Within LAK on r2SCAN geometries, an O atom (bonded to 1 In and 3 Zn at 1.95 to 2.19 Å) in amorphous In-Ga-Zn-O (In:Ga:Zn = 2:1:3) (pristine, quenched model 2) (remark: such values missed their lab check; a learned potential made the glass) is found to have a quadrupole coupling C_Q of ¹⁷O of -1.12 MHz.
Within DD-PBE0 on HSE06 geometries, a H_i-V_As pair in zinc-blende GaAs (space group F-43m, cubic) (charge +1, spin 1/2, about Cs symmetry, nucleus: As with 4 Ga at 2.44 to 2.48 Å, 2.48 Å from the atom with the most spin, mean of 2 alike) (remark: this charge is never the stable one; the isotropic part lacks core polarization) is found to have an isotropic ⁷⁵As hyperfine coupling a of 57.4 MHz and an axial ⁷⁵As hyperfine coupling b (A∥ = a + 2b) of 10.8 MHz.
Within DFT (r2SCAN), nitrogen substituting for oxygen together with added hydrogen near the amorphous Al2O3/amorphous InGaZnO4 interface (depth in a-InGaZnO4 = 2.5 Å, relative to interface 1) (remark: one site in one model; includes a wider rearrangement of the stack; its depth differs with its charge; not checked against measurements) is found to have a passivation reaction energy (negative if exothermic) exchanging atoms with H2 molecules (Fermi level at mid-gap of amorphous InGaZnO4) of -1.74 eV.
The reaction Mo(cht)(CO)3 → Mo(cht)(CO)2* + CO (Mo(cht)(CO)3 = tricarbonyl(cycloheptatriene)molybdenum) on amorphous MoO3 with 4.1 × 10¹⁴ OH/cm² (model of Mo native oxide) (1.46 nm² supercell) was studied in rev-vdW-DF2//r2SCAN+rVV10 (remark: r2SCAN+rVV10 missed its lab check on barriers; an electron probably moves on adsorption; from a constrained structure, not a true saddle; one patch of a glass that a learned potential made), where its activation barrier (from the adsorbed state) equals 0.41 eV.
Li_i in β-Ga2O3 (space group C2/m, monoclinic) (+1 charge state, 1 × 10²⁰ defects per cm³, excluding scattering by free carriers, isotropic average) was studied in HSE06 (partly with r2SCAN force constants) + T-matrix and Boltzmann transport (remark: the same calculation in r2SCAN missed its lab check on dopants that give free carriers; the defect's scattering is probably a little low), where its lattice thermal conductivity at 300 K (with only the defect's force-constant change, as if it had no mass) equals 14.6 W/(m K).
the gas-phase reaction SiMe3(OPh) → SiMe3 + OPh was studied in PBE0-D3(BJ), where its Si-O distance to the leaving ligand in the reactant equals 1.671 Å, its total Wiberg-Mayer bond order to the leaving ligand equals 0.73, its relaxed force constant of the bond that breaks equals 393 N/m, its Bader charge on the leaving ligand in the reactant equals -0.84 e and its electronic dissociation energy to unrelaxed fragments equals 440 kJ/mol.
Within r2SCAN-D4/SMD//B3LYP-D4, the aqueous reaction Si(NH2)3-N(SiH3)2 + H3PO4 + H3O⁺ (Si–N cleavage, silicon nitride cluster model) (3 extra explicit H2O, [preassociated etchant] = 1 M, associative mechanism) (remark: this method missed its lab check; probably overstates the barrier, as another protonated group would leave first; ωB97M-V's Si-N barriers are far below those from measured etch rates) is found to have a Gibbs energy barrier at 25 °C (largest rise from the reactants or any minimum reached first) of 44.8 kJ/mol and a log10 of the Eyring rate per bond in s⁻¹ (25 °C, 1 mol/L of preassociated etchant) of 4.9.
An Al atom (in C4H10AlO; bonded to O and C, and to Si of the surface) of the adsorbed product of the step Si-H* + AlMe2(OiPr) → Si-AlMe(OiPr)* + CH4 on Si(100)-(2×1), with one H on each dimer atom (coverage 0.85 per nm²) was studied in HSE06 ΔSCF on r2SCAN+rVV10 geometries (remark: not checked against measurements; the product may have lower forms), where its core-level Al 2p3/2 binding-energy shift (relative to Al bonded to O and 2 C in gaseous AlMe2(OiPr)) equals -1.26 eV.
Within hybrid DFT (HSE06), an O vacancy near the interface of HfO2 on Si(001) (1.0 Å into the amorphous HfO2 from interface 2, the lower (001) face of Si against HfO2, at a site bonded to 1 Hf + 1 Si) (remark: one site in one model) is found to have a net spin moment (charge state +1) of 1 μB, a shortest distance across the vacancy, Si-Hf (charge state +1) of 3.45 Å and a largest Hirshfeld spin of one atom, on Si (charge state +1) of 0.46 μB.
Within DFT (r2SCAN), La_Hf in HfSiO4 (space group I4_1/amd, tetragonal) (charge -1, atom: O with 1 Si at 1.60 Å, 1 Hf at 2.14 Å and 1 La at 2.31 Å, 2.3 Å from the defect) is found to have a Bader charge of O (ground state) of -1.49 e and a change in the Bader charge of O (from the perfect crystal) of -0.01 e.
gaseous BBr2I (name: dibromoiodoborane) was studied in PBE0-D3(BJ)//ωB97X-D3(BJ) (remark: not checked against measurements), where its vertical electron affinity equals 0.66 eV, its adiabatic electron affinity equals 1.12 eV and its anion vertical detachment energy equals 2.03 eV.
Within PBEsol on rescaled r2SCAN geometries, a freestanding (110) thin film (t = 3.05 nm) of Ag (space group Fm-3m, cubic) (21 atomic layers thick, [1-10] transport direction, T = 300 K) (remark: not checked against measurements) is found to have a ballistic conductance per width (Fermi level shifted by -0.2 eV) of 34.8 G₀/nm, a ballistic conductance per width (Fermi level shifted by -0.1 eV) of 35.5 G₀/nm, a ballistic conductance per width (Fermi level shifted by +0.1 eV) of 36.7 G₀/nm and a ballistic conductance per width (Fermi level shifted by +0.2 eV) of 37.2 G₀/nm.
Within DFT (r2SCAN), In_Cu at the ISF on the (111) plane in Cu (space group Fm-3m, cubic) (remark: this method missed its lab check) is found to have a change in the fault energy per 1% of sites (estimated for a dilute random solution) of -4.3 mJ/m².
Within ωB97M-V//ωB97X-D3(BJ), gaseous Pd (name: palladium atom) (remark: not checked against measurements) is found to have an adiabatic electron affinity of 0.20 eV.
Within rev-vdW-DF2, SiH3SiH2 on Si-terminated tetragonal MoSi2(112) is found to have a net Bader charge on the adsorbate of 0.02 e, a work function change on adsorption (one adsorbate per 1.24 nm²) of 0.02 eV and a highest harmonic wavenumber of the adsorbate of 2145 cm-1.
An In atom (bonded to 5 O; to 6 O without the defect; 2.35 Å from the defect) at an O vacancy (charge 0; the missing O was bonded to 2 In and 1 Ga; nearest metals In at 1.7 Å, In at 2.3 Å, Ga at 2.4 Å, Ga at 3.1 Å and Zn at 3.5 Å) in amorphous In-Ga-Zn-O (In:Ga:Zn = 3:1:2) was studied in LAK on r2SCAN geometries (remark: such values missed their lab check, which had only other elements; a learned potential made the glass; it may ionize in a larger cell), where its quadrupole coupling C_Q of ¹¹⁵In equals -266 MHz.
Ge-doped monoclinic ZrO2 (P21/c) with 6.25% of cation sites substituted (Zr30Ge2O64 SQS supercell, one configuration, matched to the polar phase's (111) plane at +2% biaxial strain, own lowest-energy orientation) was studied in HSE06 on r2SCAN+rVV10 geometries (remark: not checked against measurements; the polar phase is strongly distorted), where its energy relative to the polar Pca21 film equals 7.1 meV per formula unit.
Within rev-vdW-DF2//r2SCAN+rVV10, the reaction O-H* + O-Co(C5H5)* → (O)2Co* + CpH (later ligand exchange; following O-H* + CoCp2 → O-Co(C5H5)* + CpH; the grafted Co is bonded to one O and two OH of the surface) on hydroxylated α-Al2O3(0001), with 15.3 bridging OH per nm² (1.37 nm² cell) (remark: not checked against measurements; the reference surface isn't in its lowest form; the surface rearranged as it relaxed) is found to have a desorption energy of the gaseous product of 1.63 eV.
wurtzite Al0.75Sc0.25N with In on 16.7% of the cation sites (stress-free, one quasi-random Al28Sc12In8N48 cell) was studied in DFT (PBEsol) (remark: the same calculation in r2SCAN+rVV10 missed its lab check), where its electromechanical coupling kt² equals 13.0 %.
Within RPBE + Boltzmann transport, YCo2Si2 (space group I4/mmm, tetragonal) (remark: the same calculation in r2SCAN missed its lab check) is found to have a phonon-limited resistivity at 373 K (along a) of 25.1 μΩ cm, a phonon-limited resistivity at 373 K (along c) of 13.8 μΩ cm and a phonon-limited resistivity at 373 K (averaged over directions) of 19.7 μΩ cm.
the reaction cyclo[CCCHCHCH]* → CCHCHCHC* on Si-terminated ZrSi2(021) (axes c < a < b) was studied in RPBE//rev-vdW-DF2 (remark: the saddle has no imaginary mode on a rigid slab), where its activation barrier from the adsorbed reactant equals 1.13 eV.
A Zn atom (bonded to 4 O at 1.92 to 2.15 Å) in amorphous InGaZnO4 (cooled at 270 K/ps) (defect-free, quenched sample 1) was studied in HSE06 on r2SCAN geometries (remark: such values missed their lab check; a learned potential made the glass), where its quadrupole coupling C_Q of ⁶⁷Zn equals 27.9 MHz.
The reaction Ga(CH3)* + 2 F* → Ga vacancy + GaF2(CH3)(g) at a top Ga atom (originally bonded to 6 F) on GaF3(01-12) (6-fold coordinated site) (2.01 nm² surface cell) was studied in HSE06-D3(BJ)//r2SCAN+rVV10 (remark: not checked against measurements; a state may be metastable), where its desorption energy of the etch product equals 3.83 eV.
The reaction Cl* + SiMe3* → SiMe3Cl (ligand's removal by a reducing agent's fragment; following SiMe3Cl → SiMe3* + Cl*; the grafted Si is bonded to three Mo of the surface) on bare Mo(110) (1.12 nm² cell) was studied in RPBE//r2SCAN+rVV10 (remark: not checked against measurements), where its activation barrier equals 1.76 eV, its reverse barrier (from the adsorbed products) equals 0.61 eV and its overall barrier (largest rise from any state to a later one, desorption included) equals 1.76 eV.
Within transition-state theory on optB88-vdW//r2SCAN+rVV10, the reaction O-H* + Hf(NMe2)4 → O-Hf(NMe2)3* + HNMe2 (Hf(NMe2)4 = tetrakis(dimethylamido)hafnium) at a full inhibitor layer of (3-aminopropyl)triethoxysilane (bound by APTES + H* → SiC7H18NO2* + C2H6O; 1.4 per nm²), less one molecule per cell, on amorphous SiO2 with 4.1 OH/nm² (in-plane cell area 1.45 nm², pressure of the gas 10 Pa) (remark: not checked against measurements; from a constrained structure, not a true saddle; one patch of a glass that a learned potential made; the slab has a lower form; with estimated vibrations) is found to have a log10 of the reverse rate constant in s⁻¹ (250 °C) of 3.2 and a log10 of the reaction probability per collision (250 °C) of 0.0.
Within RPBE//r2SCAN+rVV10, MoF6 adsorbed on bare Pt(111) slab (1.07 nm² supercell) (remark: not checked against measurements; a structure isn't fully relaxed; its electronic state is in doubt) is found to have a molecular adsorption energy (negative if bound) of 0.33 eV.
O_i in C-type Y2O3 (charge -1, spin 1/2, about C1 symmetry, nucleus: O with 4 Y at 2.26 to 2.46 Å and 1 O at 2.29 Å, part of the defect and with the most spin) was studied in r2SCAN on HSE06 geometries (remark: this charge is never the stable one; in a test radical the isotropic part was over 25% off the all-electron value), where its isotropic ¹⁷O hyperfine coupling a equals -80.6 MHz and its axial ¹⁷O hyperfine coupling b (A∥ = a + 2b) equals -96.1 MHz.
Within DFT (r2SCAN), interstitial-type H defect near the boundary of non-crystalline SiO2 on non-crystalline InGaZnO4 (1.0 Å inside a-InGaZnO4 from interface 1, coordinated by 1 O (q = +1) or 2 Ga (q = -1)) (remark: one site in one model; one charge is only metastable; the same calculation in HSE06 missed its lab check) is found to have a transition level above valence band of amorphous InGaZnO4 (+1/0) of 4.64 eV and a transition level above valence band of amorphous InGaZnO4 (+1/-1) of 2.74 eV.
Within r2SCAN-D4/SMD//B3LYP-D4, In–As bond cleavage in In(OH)2(H2O)-AsH2 (a cluster model of InAs) by H2SO4 in aqueous solution (3 more waters included explicitly, 1 mol dm⁻³ etchant with its components already associated, metal first takes up the new ligand) (remark: this method missed its lab check; includes the metal's uptake of water; the metal may hold too few waters) is found to have a Gibbs energy of the reactant complex relative to the separated reactants (25 °C) of -89.0 kJ/mol, a Gibbs energy of the first intermediate relative to the separated reactants (with the bond whole and a new group other than water on the metal, 25 °C) of -97.5 kJ/mol, a Gibbs energy of the second transition state relative to the separated reactants (2 H transfers, 25 °C) of -15.0 kJ/mol, a Gibbs energy of the second intermediate relative to the separated reactants (with the bond whole and a new group other than water on the metal, 25 °C) of -56.5 kJ/mol, a Gibbs energy of the third transition state relative to the separated reactants (In-O forms, 25 °C) of -44.8 kJ/mol and a Gibbs energy of the third intermediate relative to the separated reactants (with the bond whole and a new group other than water on the metal, 25 °C) of -52.6 kJ/mol.
Within r2SCAN+rVV10 on r2SCAN geometries, an Cu atom dissolved interstitially in amorphous MgSiO3 (energetically preferred site of each cell, arithmetic mean over cells) (remark: not checked against measurements; a learned potential made the glass) is found to have a transition level above valence band (+2/+1) of 0.34 eV and a transition level above valence band (+1/-1) of 3.43 eV.
Within r2SCAN with semicore states, an O atom (bonded to 2 Ga and 2 Zn at 1.87 to 2.32 Å) in amorphous In-Ga-Zn-O (In:Ga:Zn = 1:1:4) (pristine, quenched model 4) (remark: such values missed their lab check; a learned potential made the glass; the sign means little, as η is near 1) is found to have a quadrupole coupling C_Q of ¹⁷O of -3.55 MHz.
gaseous CHFBr⁻ (singlet, anion of: bromofluoromethyl radical) was studied in ωB97X-D3(BJ), where its Hirshfeld charge on the C atom equals -0.32 e, its Hirshfeld charge on the H atom equals -0.03 e, its Hirshfeld charge on the F atom equals -0.21 e and its Hirshfeld charge on the Br atom equals -0.44 e.